With GGA-PBEsol, we obtain for the (11-20) surface of BaRuPtO6 (P312) (10.5 Å film) an ionization energy of 5.48 eV.
With GGA-PBEsol, we obtain for the (11-20) facet of ordered CdS0.8Se0.2 (R-3m) (d_slab = 3.8 Å) an ionization energy of 5.34 eV.
Calculations on the (001) facet of TlCsF2 (C2/m) (d_slab = 5.4 Å) with r²SCAN yield an ionization energy of 5.62 eV.
Calculations on the (010) facet of GaAuAg2F6 (C2/m) (d_slab = 8.5 Å) with HSE yield an ionization energy of 7.55 eV.
With MVS, we obtain for the (11-20) facet of InScSe2 (R3m) (d_slab = 3.8 Å) an ionization energy of 5.83 eV.
Calculations on the (10-10) facet of Sn2CaTe3 (P-3m1) (d_slab = 7.7 Å) with TASK yield an ionization energy of 4.80 eV.
With MS1, we obtain for a sheet of HfZr2S6 an ionization energy of 6.74 eV.
Calculations on the (010) facet of Hg2CdSeTe2 (Cmc2_1) (d_slab = 3.9 Å) with r²SCAN yield an ionization energy of 5.39 eV.
With r²SCAN, we obtain for the (10-10) facet of TlBr (P6_3/mmc) (d_slab = 11.6 Å) an ionization energy of 5.14 eV.
With HSE, we obtain for the (010) facet of TaGaO4 (Pna2_1) (d_slab = 9.3 Å) an ionization energy of 9.13 eV.
Calculations on the (010) surface of Cs2Li3At5 (C2/m) (7.2 Å film) with TASK yield an ionization energy of 5.29 eV.
With HSEsol, we obtain for a sheet of GeO (Pca21) (1 layer) an ionization energy of 6.55 eV.